Calculations on carbon on the hafnium site near the interface of a-HfO₂ on a-InGaZn₄O₇ (interface 1, depth 1.2 Å into a-HfO₂, 5 oxygen neighbors) with DFT-r2SCAN (remark: one site in one model; a metastable level in HSE06; includes a wider rearrangement of the stack; the same calculation in HSE06 missed its lab check) yield a transition level above valence band of amorphous InGaZn4O7 (+1/0) of 0.13 eV. With TASK, we obtain for interstitial gallium near the interface between amorphous Al₂O₃ and the underlying amorphous InGaZn₄O₇ (z = 4.6 Å into a-Al₂O₃ (z = 0 at interface 2), nearest bonded atoms 4 O at q = +3 and 1 O at q = +1) (remark: one site in one model; a metastable level in HSE06; the same calculation in HSE06 missed its lab check) a transition level above valence band of amorphous InGaZn4O7 (+2/+1) of 2.13 eV.